Computed values

When Zn-site-doped ZnO (P63mc, [Mg]/([Mg]+[Zn]) = 6.25%, N_Mg = 2.6×10²¹ cm⁻³) (periodically repeated neutral dopants, lattice constants fixed at the undoped r2SCAN values, no SOC) is calculated with r²SCAN (remark: not checked against measurements), the dopant scattering potential for electrons (rms matrix element times cell volume, between states 0.60 Å⁻¹ apart and 1.05 eV from the band edge) is 24 eV Å³.
We ran HSE06 on r2SCAN geometries on Sb-substituted SiGe (F-43m, 3.7% Sb occupancy on the Si site, 8.7×10²⁰ cm⁻³) (periodically doped ordered alloy, neutral impurities, r2SCAN cell parameters from before doping, excluding SOC) (remark: not checked against measurements) and found that its dopant scattering potential for electrons (rms matrix element times cell volume, between states 1.07 Å⁻¹ apart and 0.12 eV from the band edge) is 32 eV Å³.
When GaAs (F-43m) with a substitutional germanium concentration of 1.4×10²¹ cm⁻³ (6.25% of the gallium sublattice) (periodically repeated neutral dopants, lattice constants fixed at the undoped r2SCAN values, no SOC) is calculated with TASK on r2SCAN geometries (remark: not checked against measurements), the dopant scattering potential for electrons (rms matrix element times cell volume, between states 1.11 Å⁻¹ apart and 0.41 eV from the band edge) is 110 eV Å³.
When the Ia-3 phase of In2O3 with gallium incorporated at 1.56% of its indium sites (4.8×10²⁰ dopants per cm³) (neutral dopants periodically arranged on sites of symmetry -3 with 6-fold oxygen coordination, undoped lattice constants from r2SCAN, SOC omitted) is calculated with r²SCAN (remark: not checked against measurements; another form is close in energy, and other methods may prefer it), the dopant scattering potential for electrons (rms matrix element times cell volume, between states 0.54 Å⁻¹ apart and 0.99 eV from the band edge) is 11 eV Å³.
When InGaZnO4 (R3m) doped with aluminum to 7.7×10²⁰ atoms/cm³ (6.25% of the indium sites) (periodically doped crystal, Ga and Zn segregated by layer, neutral dopants, cell held at the pristine r2SCAN size and shape, no spin-orbit interaction) is calculated with LAK on r2SCAN geometries (remark: not checked against measurements), the dopant scattering potential for electrons (rms matrix element times cell volume, between states 0.60 Å⁻¹ apart and 1.09 eV from the band edge) is 49 eV Å³.
We ran r²SCAN on Bi-substituted 3C-SiC (F-43m) at a doping level of 3.0×10²¹ atoms/cm³ (6.25% of C lattice positions) (periodically repeated neutral dopants, lattice constants fixed at the undoped r2SCAN values, no SOC) (remark: not checked against measurements) and found that its dopant scattering potential for electrons (rms matrix element times cell volume, between states 1.44 Å⁻¹ apart and 0.00 eV from the band edge) is 160 eV Å³.
We ran LAK on r2SCAN geometries on Si3Ge (P-4m2) with Bi on 0.694% of the Si sites (2.5×10²⁰ cm⁻³) (ordered alloy, periodic array of neutral dopants, site beside 2 Si and 2 Ge, at the undoped r2SCAN lattice, site symmetry mm2, no spin-orbit coupling) (remark: not checked against measurements; another form is close in energy, and other methods may prefer it) and found that its dopant scattering potential for electrons (rms matrix element times cell volume, between states 0.38 Å⁻¹ apart and 0.18 eV from the band edge) is 110 eV Å³.
We ran HSE06 on r2SCAN geometries on SiGe (F-43m) with a substitutional phosphorus concentration of 1.5×10²¹ cm⁻³ (6.25% of the germanium sublattice) (periodically doped ordered alloy, neutral impurities, r2SCAN cell parameters from before doping, excluding SOC) (remark: not checked against measurements) and found that its dopant scattering potential for electrons (rms matrix element times cell volume, between states 1.13 Å⁻¹ apart and 0.07 eV from the band edge) is 14 eV Å³.
We ran LAK on r2SCAN geometries on 4H-SiC (P63mc) with Ge on 2.08% of the Si sites (1.0×10²¹ cm⁻³) (periodic array of neutral dopants, site beside 4 C (hexagonal), at the undoped r2SCAN lattice, site symmetry 3m, no spin-orbit coupling) (remark: not checked against measurements; another form is close in energy, and other methods may prefer it) and found that its dopant scattering potential for electrons (rms matrix element times cell volume, between states 1.18 Å⁻¹ apart and 0.00 eV from the band edge) is 10 eV Å³.
We ran TASK on r2SCAN geometries on rhombohedral InGaZnO4 (R3m) with F substituting for 2.78% of the O (1.4×10²¹ dopants per cm³) (crystal with Ga and Zn in separate layers, periodic array of neutral dopants, site beside 1 Ga and 3 Zn, at the undoped r2SCAN lattice, site symmetry m, no spin-orbit coupling) (remark: not checked against measurements; another form is close in energy, and other methods may prefer it) and found that its dopant scattering potential for electrons (rms matrix element times cell volume, between states 0.73 Å⁻¹ apart and 1.51 eV from the band edge) is 12 eV Å³.